Simulation summary

| crystal | case | theory | remark | result |
|---|---|---|---|---|
| amorphous InGaZnO4 cooled from the melt at 3 K/ps | O atom (neighbours Ga at 1.89 Å (which has 5 O), Zn at 2.05 Å (4 O), Zn at 2.10 Å (5 O), In at 2.19 Å (4 O)), defect-free, quenched sample 7 | LAK ΔSCF on r2SCAN geometries | not checked against measurements; a learned potential made the glass | O 1s core-level binding energy shift relative to the O average in the defect-free film -0.05 eV |
| (101)-oriented α-cristobalite SiO2 with a single-silanol surface concentration of 4.9 × 10¹⁴ cm⁻² | O atom (in C9H17HfN2O3; bonded to 2 O) of the adsorbed product of the step O-Hf(C5H5)(NMe2)2* + O3 → O-Hf(C5H5)(NMe2)(NMeCH2-OOOH)* (earlier: HfCp(NMe2)3 binds at O-H and loses NMe2 as HNMe2), coverage 0.61 per nm² | PBEsol ΔSCF on r2SCAN+rVV10 geometries | not checked against measurements; the product may have lower forms; less sure, as electrons probably drifted into a level that the hole pulls down | core-level O 1s binding-energy shift (relative to O bonded to 2 O in gaseous O3) -6.50 eV |